Relaxed structures from a DFT study of an O vacancy near the interface of amorphous Al2O3 on bixbyite In2O3(001)

They can include metastable forms and reference structures, such as a clean host or a free molecule. Learned potentials proposed many of the starting structures, and made any amorphous part.

A periodic cell (Al44In48O137, charge +1, net moment 1 μB), relaxed in HSE06:
229
Lattice="10.1571 0 0 0 10.1571 0 0 0 26.5713" pbc="T T T"
O 1.549 1.108 0.005
O 9.572 3.23 0.089
O 6.489 3.911 0.249
O 2.032 4.502 0.157
O 3.852 9.436 0.344
In 0.205 5.068 0.818
In 2.673 7.747 0.927
In 7.843 2.59 1.147
In 7.588 7.712 1.138
In 0.205 9.791 1.083
In 2.679 2.779 1.205
In 5.28 5.37 1.188
In 5.243 0.52 1.275
O 9.284 1.232 2.122
O 1.184 6.416 2.104
O 6.289 9.037 2.137
O 4.128 4.009 2.246
O 4.002 6.753 2.292
O 1.701 9.125 2.416
O 3.618 1.322 2.546
O 6.807 6.23 2.481
O 9.055 8.64 2.466
O 1.218 3.661 2.577
O 6.474 1.677 2.651
In 2.607 5.207 3.302
In 7.797 0.07 3.357
In 0.463 7.732 3.649
In 10.031 2.562 3.712
In 5.49 7.714 3.657
In 4.874 2.656 3.767
In 2.665 0.106 3.997
In 7.722 5.234 4.098
O 3.99 8.686 4.748
O 1.371 1.662 4.84
O 6.414 3.652 4.822
O 9.079 6.792 4.802
O 8.75 1.219 4.88
O 3.618 4.108 4.905
O 1.703 6.337 4.852
O 6.763 9.145 4.856
O 9.188 4.011 5.104
O 6.287 6.416 5.227
O 1.239 9.083 5.206
O 4.088 1.303 5.275
In 7.757 2.661 6.216
In 0.142 5.563 6.207
In 2.659 7.753 6.218
In 7.739 7.765 6.231
In 5.214 9.941 6.218
In 0.158 0.457 6.254
In 2.686 2.676 6.251
In 5.188 4.874 6.25
O 6.33 1.341 7.174
O 1.237 4.027 7.183
O 4.08 6.421 7.194
O 9.17 9.098 7.185
O 6.797 4.108 7.535
O 8.724 6.33 7.533
O 3.628 9.187 7.538
O 1.707 1.266 7.587
O 9.111 1.723 7.622
O 1.319 6.794 7.628
O 6.397 8.738 7.623
O 4.012 3.653 7.676
In 7.744 0.158 8.411
In 2.665 5.239 8.44
In 0.484 2.697 8.771
In 5.572 2.699 8.781
In 4.85 7.785 8.76
In 9.948 7.771 8.767
In 2.676 0.16 9.115
In 7.761 5.239 9.09
O 6.413 6.823 9.83
O 6.793 1.292 9.93
O 4.012 1.734 9.929
O 9.111 3.668 9.87
O 1.326 8.755 9.88
O 8.724 9.21 9.926
O 1.698 4.126 9.971
O 3.626 6.386 9.959
O 1.252 1.366 10.348
O 6.363 4.071 10.292
O 9.189 6.432 10.316
O 4.085 9.157 10.311
In 5.192 0.542 11.324
In 2.677 2.694 11.346
In 7.787 2.726 11.283
In 0.141 4.892 11.308
In 5.252 5.619 11.284
In 2.68 7.829 11.304
In 7.724 7.799 11.277
In 0.117 10.005 11.3
O 4.129 4.058 12.168
O 6.292 9.155 12.215
O 1.238 6.443 12.35
O 9.18 1.387 12.371
O 6.418 1.83 12.613
O 8.764 4.136 12.647
O 6.806 6.378 12.602
O 9.096 8.78 12.626
O 1.683 9.211 12.649
O 4.032 6.892 12.681
O 3.622 1.335 12.842
O 1.366 3.67 12.752
In 7.679 0.154 13.415
In 2.74 5.291 13.397
In 4.931 2.772 13.835
In 0.399 7.77 13.792
In 9.997 2.754 13.925
In 5.515 7.771 13.925
In 7.892 5.335 14.161
In 2.553 0.095 14.271
O 3.896 4.323 14.825
O 8.937 7.002 14.877
O 6.986 8.983 14.854
O 4.17 9.108 14.979
O 1.071 1.448 15.089
O 6.74 3.608 15.065
O 8.685 1.151 15.188
O 5.811 1.306 15.178
O 6.138 6.187 15.258
O 2.144 6.306 15.252
O 9.378 4.187 15.361
O 1.112 8.938 15.418
Al 7.271 2.041 15.78
Al 7.997 8.096 15.922
Al 4.776 0.218 16.055
Al 10.148 0.203 16.089
Al 6.01 4.753 16.226
O 3.345 1.22 16.285
Al 3.103 4.983 16.296
O 1.652 3.921 16.45
Al 1.722 7.343 16.663
Al 1.916 2.133 16.753
Al 0.093 4.801 16.751
O 9.134 9.079 16.898
O 4.645 4.113 17.155
O 0.182 6.53 17.236
O 7.045 7.655 17.339
O 7.461 4.903 17.371
O 0.624 1.112 17.536
O 7.342 2.115 17.548
O 5.641 10.012 17.517
O 3.038 6.25 17.601
O 1.445 8.569 17.981
Al 9.845 8.138 18.316
Al 8.02 3.53 18.411
O 9.795 3.991 18.373
Al 7.461 6.335 18.377
O 2.426 2.822 18.527
Al 5.875 8.458 18.46
Al 4.15 3.24 18.596
Al 6.536 0.892 18.702
O 4.197 8.227 18.934
O 5.953 6.512 19.236
Al 0.738 0.717 19.27
Al 3.809 6.425 19.295
Al 2.588 8.764 19.283
O 5.009 1.844 19.387
O 8.777 6.977 19.411
Al 1.098 3.596 19.471
O 6.836 9.449 19.553
O 9.736 9.526 19.608
O 6.915 3.933 19.707
O 4.21 4.591 19.714
O 2.432 0.282 19.776
O 7.709 1.47 20.04
O 2.212 7.269 20.116
O 0.272 2.182 20.194
O 1.823 4.728 20.635
Al 5.905 5.292 20.601
Al 8.229 9.875 20.642
Al 3.93 1.021 20.77
Al 6.489 2.58 20.911
O 4.38 6.354 21.199
Al 8.507 6.833 21.216
Al 1.566 6.327 21.436
O 3.085 2.435 21.532
Al 3.621 4.225 21.489
Al 9.294 2.29 21.61
O 5.542 1.229 21.735
O 7.269 5.724 21.683
O 5.442 3.942 21.788
O 7.856 8.414 21.776
O 3.734 9.495 21.78
O 10.011 6.191 21.941
O 9.155 0.555 22.034
O 7.776 2.987 22.093
Al 4 7.733 22.212
O 0.206 3.404 22.55
O 2.362 7.301 22.755
Al 1.879 2.805 22.912
O 1.475 0.948 22.965
Al 6.917 4.239 23.071
O 2.807 4.452 23.082
Al 2.93 0 23.194
Al 9.967 4.99 23.343
Al 6.92 8.332 23.322
Al 10.145 0.084 23.41
Al 5.709 1.203 23.476
O 5.216 7.761 23.515
O 0.126 8.576 23.942
O 6.877 10.037 23.983
O 4.089 0.929 24.129
O 8.44 4.721 24.119
O 6.134 5.413 24.144
O 6.169 2.73 24.189
O 7.957 7.44 24.411
O 0.89 5.835 24.508
Al 1.769 7.642 24.483
O 2.522 9.298 24.625
O 1.641 3.022 24.688
O 9.457 1.046 24.811
Al 4.867 6.366 24.902
Al 2.455 4.766 24.98
Al 7.516 5.864 25.182
Al 7.895 0.325 25.382
O 3.165 6.777 25.353
Al 9.462 7.816 25.375
O 4.246 4.601 25.532
Al 0.426 2.211 25.639
Al 3.211 0.434 25.742
Al 5.315 3.196 25.651
O 6.085 6.711 26.289
O 0.892 8.028 26.306
O 8.618 9.143 26.328
O 6.91 1.121 26.538
O 4.204 1.95 26.454
O 8.817 6.349 26.488

A periodic cell (Al44In48O137), relaxed in HSE06:
229
Lattice="10.1571 0 0 0 10.1571 0 0 0 26.5713" pbc="T T T"
O 1.563 1.122 0.001
O 6.945 1.224 0.015
O 9.572 3.226 0.083
O 6.503 3.988 0.202
O 1.994 4.516 0.174
O 3.86 9.451 0.348
In 0.158 5.017 0.938
In 2.66 7.763 0.939
In 7.587 7.733 1.139
In 0.198 9.813 1.102
In 2.691 2.798 1.21
In 5.283 5.402 1.193
In 5.266 0.547 1.271
In 7.853 2.74 1.279
O 9.301 1.223 2.141
O 1.189 6.423 2.118
O 6.295 9.064 2.134
O 4.155 4.016 2.244
O 3.982 6.763 2.292
O 1.701 9.13 2.422
O 3.617 1.331 2.547
O 6.762 6.298 2.469
O 9.059 8.635 2.472
O 1.258 3.659 2.606
O 6.458 1.669 2.686
In 2.628 5.216 3.305
In 7.803 0.078 3.351
In 10.006 2.592 3.716
In 0.458 7.721 3.655
In 5.516 7.7 3.656
In 4.88 2.651 3.777
In 7.808 5.1 3.924
In 2.667 0.109 3.993
O 4.004 8.676 4.747
O 1.362 1.662 4.839
O 6.424 3.62 4.846
O 9.095 6.733 4.78
O 8.748 1.201 4.896
O 3.629 4.103 4.908
O 1.72 6.326 4.866
O 6.778 9.129 4.856
O 9.22 3.967 5.218
O 6.336 6.365 5.184
O 1.251 9.074 5.209
O 4.085 1.287 5.285
In 0.156 0.446 6.24
In 2.69 2.67 6.241
In 7.773 2.653 6.229
In 5.23 4.868 6.226
In 0.148 5.542 6.206
In 2.673 7.739 6.209
In 7.747 7.708 6.187
In 5.23 9.923 6.202
O 6.336 1.319 7.184
O 1.266 4.018 7.208
O 4.104 6.407 7.191
O 9.173 9.071 7.172
O 8.738 6.321 7.548
O 3.641 9.171 7.541
O 1.713 1.253 7.588
O 9.118 1.692 7.648
O 6.806 4.09 7.564
O 1.336 6.782 7.634
O 6.411 8.705 7.61
O 4.03 3.641 7.672
In 7.748 0.128 8.393
In 2.687 5.221 8.428
In 4.863 7.769 8.745
In 9.954 7.758 8.749
In 0.494 2.682 8.765
In 5.582 2.685 8.772
In 2.686 0.147 9.104
In 7.771 5.227 9.091
O 6.419 6.811 9.838
O 6.801 1.272 9.934
O 4.02 1.724 9.934
O 9.125 3.655 9.878
O 1.329 8.744 9.882
O 8.729 9.195 9.926
O 1.713 4.117 9.983
O 3.636 6.373 9.961
O 6.372 4.057 10.308
O 9.197 6.422 10.325
O 4.092 9.144 10.312
O 1.262 1.354 10.354
In 5.203 0.531 11.314
In 2.682 2.684 11.342
In 7.793 2.711 11.276
In 0.149 4.88 11.304
In 5.258 5.608 11.281
In 2.686 7.818 11.295
In 7.732 7.787 11.272
In 0.121 9.992 11.289
O 4.135 4.05 12.177
O 6.297 9.143 12.218
O 9.188 1.375 12.373
O 1.242 6.432 12.354
O 6.424 1.818 12.62
O 6.808 6.372 12.607
O 9.101 8.771 12.628
O 8.768 4.125 12.651
O 4.035 6.885 12.684
O 1.687 9.198 12.651
O 3.623 1.329 12.849
O 1.373 3.66 12.761
In 7.686 0.144 13.411
In 2.744 5.284 13.397
In 4.933 2.765 13.832
In 0.403 7.762 13.791
In 9.997 2.748 13.922
In 5.519 7.768 13.92
In 7.892 5.328 14.159
In 2.551 0.089 14.268
O 3.896 4.321 14.832
O 8.937 6.997 14.878
O 6.987 8.98 14.856
O 4.169 9.103 14.982
O 1.068 1.442 15.093
O 6.736 3.604 15.068
O 8.681 1.146 15.192
O 5.801 1.304 15.188
O 6.138 6.186 15.261
O 2.138 6.303 15.255
O 9.372 4.18 15.363
O 1.109 8.933 15.421
Al 7.265 2.035 15.781
Al 7.996 8.09 15.924
Al 4.769 0.212 16.062
Al 10.145 0.199 16.091
Al 6.004 4.751 16.227
O 3.337 1.212 16.295
Al 3.096 4.981 16.299
O 1.645 3.917 16.449
Al 1.711 7.339 16.668
Al 1.91 2.13 16.759
Al 0.084 4.796 16.753
O 9.132 9.076 16.9
O 4.639 4.113 17.16
O 0.172 6.525 17.237
O 7.046 7.654 17.343
O 7.457 4.902 17.373
O 0.615 1.111 17.54
O 7.332 2.111 17.549
O 5.634 10.001 17.522
O 3.023 6.247 17.605
O 1.434 8.566 17.987
Al 9.836 8.142 18.327
Al 8.008 3.525 18.415
O 9.784 3.987 18.371
Al 7.462 6.333 18.383
O 2.417 2.825 18.527
Al 5.868 8.445 18.473
Al 4.141 3.244 18.603
Al 6.522 0.888 18.708
O 4.182 8.226 18.935
O 5.953 6.523 19.236
Al 0.726 0.723 19.279
Al 3.78 6.428 19.308
Al 2.575 8.767 19.293
O 4.994 1.841 19.388
O 8.773 6.985 19.418
Al 1.088 3.6 19.472
O 6.825 9.447 19.562
O 9.723 9.533 19.612
O 6.899 3.936 19.702
O 4.201 4.6 19.714
O 2.418 0.287 19.776
O 7.692 1.473 20.037
O 2.195 7.271 20.122
O 0.26 2.189 20.197
O 1.813 4.739 20.618
Al 5.897 5.306 20.604
Al 8.216 9.884 20.655
Al 3.924 1.025 20.782
Al 6.484 2.589 20.918
O 4.373 6.373 21.194
Al 8.501 6.849 21.232
O 3.078 2.443 21.53
Al 3.615 4.228 21.489
Al 1.566 6.326 21.458
Al 9.296 2.302 21.628
O 5.54 1.238 21.742
O 7.265 5.731 21.672
O 5.433 3.952 21.784
O 7.847 8.43 21.791
O 3.723 9.513 21.778
O 10.005 6.199 21.945
O 9.148 0.567 22.038
O 7.772 3.001 22.089
Al 3.999 7.75 22.22
O 0.201 3.421 22.552
O 2.359 7.325 22.756
Al 1.873 2.823 22.919
O 1.466 0.961 22.959
Al 6.911 4.247 23.084
O 2.781 4.48 23.058
Al 2.919 0.013 23.201
Al 10.136 0.095 23.424
Al 9.955 5.006 23.358
Al 6.919 8.359 23.355
Al 5.704 1.216 23.489
O 5.213 7.789 23.512
O 0.116 8.586 23.946
O 6.878 10.068 24.022
O 4.081 0.943 24.128
O 8.426 4.731 24.121
O 6.122 5.433 24.133
O 6.161 2.751 24.18
O 7.952 7.442 24.416
O 0.888 5.855 24.495
Al 1.755 7.658 24.494
O 2.517 9.311 24.629
O 1.644 3.041 24.686
O 9.463 1.068 24.809
Al 4.852 6.367 24.907
Al 2.431 4.792 25.006
Al 7.498 5.865 25.208
O 3.151 6.785 25.35
Al 7.898 0.393 25.428
Al 9.448 7.828 25.393
O 4.223 4.604 25.511
Al 0.434 2.227 25.649
Al 5.324 3.221 25.657
Al 3.209 0.448 25.755
O 6.06 6.74 26.272
O 0.888 8.054 26.307
O 8.608 9.173 26.33
O 4.216 1.968 26.452
O 8.807 6.367 26.496

A periodic cell (Al88In96O275, charge +2), relaxed in HSE06:
459
Lattice="10.1571 10.1571 0 -10.1571 10.1571 0 0 0 26.5713" pbc="T T T"
O -0.575 3.2 0.013
O 1.537 11.27 0.077
O -0.577 13.47 0.064
O 2.061 14.487 0.099
O -3.691 3.962 0.219
O -3.724 14.071 0.206
O 1.932 4.486 0.253
O -6.294 9.497 0.341
O 3.87 9.466 0.365
In 0.335 15.471 0.377
In -7.423 7.78 0.909
In 2.687 7.759 0.965
In -2.314 12.71 0.966
In 0.082 4.943 1.091
In 7.621 7.746 1.142
In 0.218 9.781 1.086
In 0.201 20.031 1.086
In -2.28 2.675 1.159
In 2.696 2.792 1.242
In -2.564 7.733 1.155
In -4.827 5.406 1.258
In 5.366 5.402 1.266
In -4.896 10.714 1.258
In 5.287 10.704 1.26
In 2.688 12.885 1.276
O 1.201 16.542 2.009
O -0.851 1.235 2.136
O 6.315 9.033 2.138
O -3.853 9.099 2.144
O -0.886 11.466 2.085
O 1.222 6.421 2.154
O -5.979 14.2 2.244
O 4.163 14.171 2.243
O -6.157 6.774 2.324
O 4.069 6.786 2.341
O -8.443 9.144 2.36
O 1.718 9.144 2.446
O -1.077 18.804 2.446
O -1.407 4.13 2.502
O -3.376 6.33 2.531
O -1.082 8.69 2.487
O -3.208 16.331 2.476
O -6.493 11.49 2.551
O 3.67 11.463 2.576
O 6.49 11.845 2.647
O -3.63 11.932 2.583
O 1.373 3.621 2.692
O 1.322 13.748 2.672
In 2.649 5.232 3.34
In -2.358 10.271 3.337
In 2.613 15.359 3.276
In 7.83 10.275 3.355
In 0.496 17.884 3.583
In -0.178 2.682 3.715
In -4.646 7.742 3.675
In 0.486 7.743 3.673
In 5.501 7.78 3.683
In -0.055 12.678 3.714
In -5.254 12.839 3.76
In 4.91 12.827 3.78
In -7.5 10.302 3.989
In 2.696 10.266 4.023
In -2.37 5.222 4.073
In -2.448 15.483 4.213
O -6.162 8.723 4.739
O 1.358 1.692 4.835
O -1.053 6.805 4.807
O 4.007 8.713 4.79
O -3.706 13.846 4.803
O 6.437 13.834 4.828
O 1.705 16.516 4.805
O -1.058 16.997 4.805
O 3.67 4.127 4.919
O 1.733 6.345 4.896
O -3.377 9.187 4.856
O 6.788 9.182 4.857
O -1.381 11.402 4.861
O 8.748 11.427 4.884
O 1.399 11.791 4.884
O 3.637 14.283 4.91
O -0.952 14.2 4.981
O -3.841 6.436 5.238
O -8.919 9.098 5.162
O 1.257 9.084 5.233
O -0.958 4.033 5.275
O 6.265 6.477 5.25
O -6.049 11.491 5.265
O 4.114 11.483 5.296
In 0.163 0.49 6.227
In -2.385 2.699 6.25
In 2.688 2.692 6.242
In 0.153 5.58 6.245
In -7.492 7.778 6.193
In -2.409 7.772 6.223
In 7.765 7.824 6.247
In -4.938 9.96 6.214
In 5.229 9.972 6.247
In -2.384 12.824 6.197
In 5.208 15.056 6.24
In 0.166 15.746 6.179
In 2.668 7.763 6.251
In 0.18 10.613 6.277
In 2.708 12.853 6.257
In -4.966 15.047 6.275
O 1.28 4.043 7.209
O -6.08 6.441 7.177
O 4.095 6.435 7.218
O -0.984 9.115 7.19
O -3.81 11.517 7.161
O 6.344 11.523 7.197
O 1.224 14.198 7.157
O -0.959 19.28 7.187
O -6.525 9.201 7.527
O -3.332 14.279 7.508
O -1.424 16.494 7.508
O -1.034 1.725 7.64
O -3.375 4.131 7.559
O -1.428 6.362 7.556
O -3.757 8.754 7.618
O 6.413 8.764 7.636
O 3.642 9.202 7.56
O -8.439 11.432 7.579
O 1.721 11.444 7.607
O -1.036 11.901 7.603
O 1.327 16.968 7.601
O 1.329 6.808 7.663
O -6.123 13.816 7.682
O 4.012 13.832 7.684
In -2.409 10.322 8.406
In 7.764 10.342 8.428
In 2.669 15.411 8.428
In 2.678 5.242 8.46
In -5.304 7.792 8.75
In 0.498 2.703 8.773
In -0.211 7.781 8.784
In 4.862 7.8 8.775
In -4.575 12.856 8.779
In 0.493 12.866 8.772
In 5.569 12.872 8.794
In -0.196 17.937 8.761
In -2.395 5.252 9.1
In -7.477 10.321 9.109
In 2.68 10.326 9.134
In -2.381 15.402 9.081
O -3.749 6.832 9.831
O 6.425 6.824 9.824
O -1.045 3.671 9.864
O 1.327 8.767 9.894
O -1.433 9.221 9.929
O 8.732 9.208 9.927
O -3.358 11.453 9.925
O 6.791 11.455 9.945
O -6.138 11.891 9.924
O 4.017 11.896 9.938
O -1.042 13.826 9.868
O 1.334 18.91 9.877
O 1.706 4.126 9.983
O 3.637 6.394 9.969
O 1.702 14.291 9.961
O 3.627 16.548 9.95
O 1.258 1.361 10.347
O -3.792 4.075 10.305
O -0.972 6.439 10.331
O -6.07 9.157 10.305
O 4.087 9.161 10.326
O -3.783 14.232 10.274
O -0.956 16.589 10.301
O 1.25 11.533 10.36
In -2.374 2.723 11.287
In 2.682 2.687 11.347
In 0.136 4.887 11.306
In -4.911 5.617 11.283
In 5.257 5.614 11.282
In -7.473 7.827 11.303
In -2.438 7.806 11.28
In 2.681 7.832 11.315
In 7.73 7.793 11.276
In 0.116 10.012 11.312
In -4.964 10.699 11.324
In 5.195 10.698 11.338
In -2.368 12.885 11.285
In 0.146 15.048 11.309
In 0.124 20.157 11.302
In 2.68 12.853 11.352
O 6.296 9.143 12.216
O -3.867 9.158 12.222
O -6.02 14.208 12.157
O 4.13 14.209 12.175
O 1.234 6.44 12.342
O -0.979 1.375 12.367
O -0.982 11.546 12.38
O 1.24 16.592 12.355
O -1.404 4.128 12.632
O -3.359 6.379 12.596
O -1.067 8.787 12.629
O -8.474 9.2 12.648
O -3.741 11.992 12.613
O 6.42 11.972 12.632
O -1.391 14.293 12.645
O -3.348 16.526 12.596
O -1.056 18.926 12.626
O 1.355 3.659 12.74
O -6.127 6.886 12.678
O 4.033 6.882 12.682
O 1.678 9.206 12.662
O -6.53 11.479 12.835
O 3.618 11.48 12.848
O 1.366 13.824 12.754
In 2.731 5.282 13.378
In -2.487 10.309 13.432
In 7.681 10.29 13.42
In 2.748 15.44 13.405
In 0.39 7.763 13.788
In -5.231 12.918 13.844
In 0.396 17.913 13.797
In -0.165 2.736 13.911
In -4.635 7.754 13.924
In 5.514 7.76 13.928
In -0.156 12.901 13.928
In 4.924 12.896 13.856
In -2.284 5.318 14.146
In -2.268 15.482 14.16
In -7.591 10.23 14.267
In 2.553 10.235 14.29
O 3.816 4.26 14.802
O 3.902 14.465 14.834
O -1.237 6.991 14.851
O -3.174 8.967 14.869
O 6.986 8.963 14.864
O -1.227 17.147 14.879
O -5.976 9.08 14.975
O 4.16 9.07 14.981
O 1.063 1.413 15.065
O -3.442 3.567 15.061
O 1.061 11.584 15.092
O -3.419 13.763 15.09
O -4.023 6.16 15.248
O 2.13 6.288 15.245
O -1.476 11.294 15.201
O 8.678 11.285 15.189
O -4.332 11.446 15.176
O 5.79 11.41 15.21
O -0.82 4.167 15.32
O 6.128 6.172 15.253
O 2.157 16.441 15.262
O 1.095 8.91 15.436
O -0.783 14.329 15.363
O 1.124 19.067 15.424
Al -2.884 12.192 15.792
Al 7.25 12.159 15.777
Al -2.159 8.07 15.931
Al 7.991 8.077 15.941
Al -5.36 10.344 16.047
Al -0.012 0.178 16.079
Al -0.021 10.336 16.097
Al 4.762 10.31 16.092
Al -4.169 4.724 16.212
O -6.804 11.346 16.24
Al 3.045 4.935 16.274
O 3.331 11.335 16.281
Al -4.117 14.924 16.259
Al 3.101 15.119 16.308
O 1.59 3.873 16.413
O 1.652 14.051 16.447
Al 1.917 2.097 16.708
Al 0.037 4.774 16.715
Al 1.65 7.296 16.663
Al 0.1 14.939 16.748
Al 1.73 17.483 16.668
Al 1.913 12.26 16.757
O -1.033 9.06 16.915
O -1.01 19.215 16.902
O -5.519 14.27 17.112
O 0.09 6.504 17.199
O 4.632 14.247 17.159
O 0.186 16.669 17.225
O -3.114 7.622 17.348
O -2.728 4.865 17.364
O 7.063 7.625 17.365
O -2.68 15.064 17.405
O 0.636 1.085 17.516
O -4.51 9.99 17.524
O 0.628 11.231 17.541
O 7.299 12.217 17.546
O 2.83 6.114 17.636
O 5.552 9.902 17.587
O -2.813 12.259 17.564
O 3.033 16.388 17.619
O 1.431 8.482 18.028
O 1.47 18.705 17.998
O -0.411 3.941 18.309
Al -0.337 8.105 18.341
Al -0.277 18.299 18.331
Al -2.181 3.481 18.399
Al -2.704 6.293 18.382
Al -2.129 13.673 18.421
O -0.357 14.126 18.371
Al -2.565 16.506 18.41
O 2.456 2.781 18.457
Al -4.28 8.43 18.473
O 2.423 12.951 18.523
Al -5.982 13.365 18.543
Al 5.844 8.311 18.574
Al 4.143 13.378 18.599
Al -3.608 11.024 18.715
Al 6.497 10.987 18.7
O 4.136 7.975 18.971
O -5.961 8.212 18.954
O -4.21 6.493 19.247
Al 1.091 3.592 19.33
Al -6.348 6.411 19.311
Al 2.587 8.69 19.334
Al -7.564 8.754 19.318
Al 0.75 10.828 19.272
Al -9.409 10.878 19.255
Al 3.351 6.209 19.383
O 6.223 6.614 19.422
O -1.387 6.932 19.423
O -5.136 11.985 19.38
O 5.008 11.982 19.386
Al 1.093 13.72 19.468
O -1.243 17.123 19.451
O 4.297 4.569 19.645
O -3.321 9.427 19.569
O 6.811 9.43 19.584
O -0.43 9.5 19.616
O -0.414 19.697 19.593
O -3.259 3.92 19.707
O 2.456 10.391 19.748
O -3.212 14.067 19.73
O 4.195 14.732 19.715
O -7.718 10.443 19.781
O 7.716 11.625 20.031
O -2.435 11.602 20.072
O 0.292 2.205 20.151
O 0.274 12.298 20.191
O 2.211 17.435 20.18
O 1.892 4.864 20.256
O 2.114 7.31 20.305
Al -4.257 5.284 20.622
Al 8.231 9.854 20.628
O 1.803 14.869 20.621
Al -4.222 15.463 20.581
Al -1.924 9.821 20.662
Al 3.926 11.135 20.756
Al -6.234 11.186 20.765
Al -3.674 12.726 20.919
Al 6.458 12.724 20.902
O 4.278 6.239 21.219
O -5.786 6.345 21.208
Al -1.602 6.773 21.234
Al -1.643 16.963 21.244
Al 3.677 4.254 21.404
Al -0.924 2.282 21.526
O -7.061 12.644 21.513
O 3.068 12.554 21.478
Al 3.6 14.337 21.467
Al 1.567 16.45 21.474
Al 1.662 6.162 21.636
Al -0.914 12.389 21.576
O -2.876 5.69 21.697
O -4.638 11.38 21.736
O 5.528 11.372 21.726
O -2.87 15.838 21.739
O -2.276 8.353 21.784
O 7.862 8.399 21.775
O -6.456 9.486 21.799
O 3.759 9.468 21.764
O -4.715 14.098 21.784
O 5.414 14.089 21.792
O -0.111 6.12 21.981
O 9.165 10.708 21.99
O -0.138 16.312 22.008
O -2.425 2.958 22.095
O -1.023 10.669 22.055
O -2.402 13.111 22.12
Al -6.176 7.72 22.231
Al 3.981 7.701 22.176
O 0.129 3.397 22.481
O 0.168 13.487 22.545
O 2.485 4.682 22.696
Al 1.808 2.875 22.793
Al 1.839 12.855 22.833
O 2.371 17.389 22.84
O 2.397 7.359 22.87
O 1.482 11.011 22.876
O -8.671 11.159 22.941
O 2.734 14.528 23.033
Al -3.243 4.231 23.087
Al -3.243 14.403 23.067
Al 2.94 10.089 23.198
Al -7.227 10.2 23.201
Al -3.225 8.271 23.325
Al 6.892 8.366 23.299
Al 0.001 0.111 23.367
Al -0.202 4.958 23.382
Al -0.005 10.207 23.416
Al -0.2 15.066 23.354
O -4.945 7.746 23.516
O 5.201 7.747 23.487
Al -4.424 11.346 23.477
Al 5.699 11.372 23.466
O 0.131 18.751 23.9
O 0.113 8.558 23.99
O -3.265 10.001 23.953
O 6.879 10.064 23.977
O -6.046 11.093 24.137
O 4.089 11.061 24.114
O -1.734 14.888 24.14
O -1.724 4.684 24.154
O -4.014 5.419 24.163
O -4.001 12.891 24.178
O 6.159 12.89 24.19
O -4.053 15.56 24.161
O -2.199 7.402 24.445
O -2.24 17.64 24.398
O 1.641 3.154 24.585
O 0.854 5.876 24.556
Al 1.758 7.697 24.552
O -7.676 9.365 24.635
O 1.667 13.005 24.631
O 0.902 15.786 24.613
Al 1.813 17.844 24.554
O 2.486 9.348 24.686
O -0.676 1.076 24.755
O -0.683 11.18 24.836
Al -5.301 6.366 24.924
Al 4.815 6.359 24.896
Al 2.455 14.684 24.897
Al 2.313 4.856 25.142
Al -2.646 5.824 25.239
Al -2.675 16.06 25.155
O 4.106 4.591 25.324
Al -0.738 18.07 25.318
Al -0.689 7.747 25.418
Al -2.242 10.409 25.351
Al 7.909 10.564 25.359
O 4.2 14.759 25.394
O 3.137 6.811 25.469
O 3.221 17.078 25.476
Al 0.458 2.262 25.564
Al -4.92 13.411 25.578
Al 5.301 13.39 25.637
Al -6.938 10.641 25.74
Al 0.433 12.355 25.681
Al 3.223 10.623 25.755
O 0.864 18.076 26.234
O -4.089 6.71 26.316
O 6.049 6.701 26.297
O -1.535 9.113 26.344
O 8.643 9.216 26.314
O 0.889 8.053 26.358
O 4.203 12.129 26.446
O -5.964 12.162 26.445
O -1.391 16.571 26.438
O -1.351 6.329 26.549
O -3.255 11.22 26.474
O -8.591 11.314 26.524
O 6.934 11.328 26.544
